When Al2Ca5Sb6 (space group Pbam, no. 55) is calculated with DFT-HSE06, the calculated least direct gap is 0.63 eV, the calculated band gap with spin-orbit coupling is 0.55 eV and the calculated least direct gap with spin-orbit coupling is 0.55 eV. As measured, it has an optical gap of 0.65 eV (Ca5Ga2As6 type, optical absorption).
We ran DFT-HSE06 on CrLa3S6 (space group Pnnm, no. 58) and found that its calculated least direct gap is 1.19 eV.
When Ag2SSe2Te (space group Cc, no. 9) is calculated with DFT-HSE06, the calculated least direct gap is 1.29 eV, the calculated band gap with spin-orbit coupling is 1.25 eV and the calculated least direct gap with spin-orbit coupling is 1.25 eV.
We ran DFT-HSE06 on P3Sr2U (space group C2/m, no. 12) and found that its calculated least direct gap is 1.58 eV.
When Na2SnGeO5 (space group P4/nmm) is calculated with DFT-HSE06, the calculated least direct gap is 3.74 eV, the calculated band gap with spin-orbit coupling is 3.73 eV and the calculated least direct gap with spin-orbit coupling is 3.73 eV.
When Li5NbO5 (space group C2/c, no. 15) is calculated with DFT-HSE06, the calculated least direct gap is 5.62 eV and the calculated band gap with spin-orbit coupling is 5.54 eV.
We ran DFT-HSE06 on As2Be2Ra (space group I4/mmm, no. 139) and found that its calculated least direct gap is 1.03 eV, its calculated band gap with spin-orbit coupling is 0.70 eV and its calculated least direct gap with spin-orbit coupling is 0.88 eV.
We ran DFT-HSE06 on FeNiSb2Ti2 (space group R3m, no. 160) and found that its calculated least direct gap is 1.68 eV, its calculated band gap with spin-orbit coupling is 1.50 eV and its calculated least direct gap with spin-orbit coupling is 1.68 eV.
When SrInPuO6 (space group P-31c) is calculated with DFT-HSE06, the calculated least direct gap is 3.04 eV.
We ran DFT-HSE06 on C13H17ClN4O (space group P-1, no. 2) and found that its calculated least direct gap is 3.55 eV and its calculated band gap with spin-orbit coupling is 3.53 eV.
We ran DFT-HSE06 on BeHgS2 (space group I-42d, no. 122) and found that its calculated least direct gap is 2.49 eV, its calculated band gap with spin-orbit coupling is 2.49 eV and its calculated least direct gap with spin-orbit coupling is 2.49 eV.
When B2MgMn2O6 (space group R3, no. 146) is calculated with DFT-HSE06, the calculated least direct gap is 4.73 eV.